Calculated properties

* Ta6C3N in R3: r²SCAN net magnetic moment 0.00 μB per atom
* ordered Ga0.5Al0.5F3 in C2/m: Boltzmann equation in r2SCAN share of the lattice thermal conductivity that is tunnelling between modes at 300 K by the Boltzmann equation in r2SCAN 10.29 %, ratio of the best direction's lattice thermal conductivity to the worst's at 300 K by the Boltzmann equation in r2SCAN 1.37, lattice thermal conductivity in its worst direction at 300 K by the Boltzmann equation in r2SCAN 5.28 W/(m K), mean width of the phonons, as a share of their frequency, at 300 K by the Boltzmann equation in r2SCAN 1.68 %, mean lattice thermal conductivity in r2SCAN at 300 K 6.3 W/(m K)
* CrMnSi4 in Cmmm: r²SCAN formation energy -0.20 eV per atom
* Ba4PdSb2 in I-42d, (211) face: r2SCAN+rVV10 (remark: perhaps lowered by a distortion) surface energy 0.59 J/m²
* Ir3Ge2Te in P21/c, (100) face: LDA surface energy 0.74 J/m²
* BaAlGe in P-6m2: r2SCAN+rVV10 density 4.67 g/cm³, energy above competing phases -19 meV/atom, cohesive energy 3.93 eV/atom, states at Fermi level 0.46 per eV per atom
* Ba4Sr4PbFe4Hf2O16Br6 in P2/m: r2SCAN+U calculated band gap with spin-orbit coupling 1.74 eV
* NiO2 in Pnma: r2SCAN+U+rVV10 electrons' least distance to the next band, among the states near their edge 0.11 eV, electron mass in the lightest direction 0.95 mₑ, electron mass in the heaviest direction 1.13 mₑ, distance from the electrons' edge to the other spin's 0.00 eV, electrons' distance to the next band at their edge 0.39 eV, holes' least distance to the next band, among the states near their edge 0.00 eV